DFT results

compound; space group; case; functional; calculated band gap [eV]; experimental value
Th2CoNi; Amm2; -; DFT-r2SCAN; 0.00; -
ReAlSi; I4mm; -; DFT-HSE06; 0.79; -
InAsF6; R-3m, No. 166; -; DFT-HSE06; 4.70; -
V2WRu9; R3m, No. 160; -; DFT-r2SCAN; 0.00; -
ZnBe2O3; Cmcm, No. 63; -; r²SCANh; 5.02; -
CdPt(BO3)2; R-3, No. 148; -; r²SCAN+rVV10; 2.78; -
Lu2TeO6; P42/mnm; -; DFT-HSE06; 4.70; -
RbCu2Br3; Cmcm, No. 63; -; DFT-HSE06; 3.36; -
Sr2BN2(N3); R-3m, No. 166; -; DFT-HSE06; 3.30; -
GeCl3F; P21/c, No. 14; -; r²SCAN+D4; 4.82; -
AsSeS; P3121, No. 152; -; DFT-HSE06; 2.58; -
Ca3Al2O6; I4/mmm, No. 139; -; DFT-HSE06; 4.21; -
Rb3TlF6; I4/mmm, No. 139; -; DFT-r2SCAN; 3.73; -
NbGa4; Cmcm, No. 63; -; DFT-PBE; 0.00; -
BaNiF4; C2/c, No. 15; -; r²SCAN+U; 4.92; -
Ba3Si8; R32, No. 155; -; DFT-r2SCAN; 0.00; -
LaLuAl2O6; R3, No. 146; -; DD-r²SCANH with spin-orbit coupling; 7.83; -
CsPaTe3; P63/mmc, No. 194; -; DFT-HSE06; 0.27; -
Lu2NbO5(OH); Pc; -; DFT-HSE06; 4.87; -
Li10Zn2O7; P-1, No. 2; -; DFT-HSE06; 5.08; -
zincite (ZnO); -; -; DD-r²SCANH with spin-orbit coupling; 3.29; band gap 3.2 eV (wurtzite)
SrLaTaO5; C2, No. 5; -; DFT-HSE06; 5.26; -
BaAl2S4; Ama2, No. 40; -; an optimally tuned hybrid with spin-orbit coupling; 5.74; BaAl2S4 (cubic, Pa-3): band gap 4.1 eV
Cs2RbI3; I4/mmm; -; DFT-r2SCAN; 4.43; -
RbAgSe2; P4/mbm, No. 127; -; HSEsol; 1.20; -
CsCu3S2; P-3m1, No. 164; -; DD-r²SCANH with spin-orbit coupling; 3.18; -
Mg2CdSb2; Cm, No. 8; -; DFT-HSE06; 0.00; -
Li7N2F; R-3m; -; DFT-r2SCAN; 2.36; -
CdI2-type NiO2; -; -; DFT-HSE06; 2.48; -
CuScTe2; C2/m, No. 12; -; DFT-HSE06; 0.82; -
NaPF6; R-3, No. 148; start: r²SCAN; GW (G₀W₀@r²SCAN); 13.65; -
K2O; P21/c, No. 14; -; DFT-r2SCAN; 1.78; -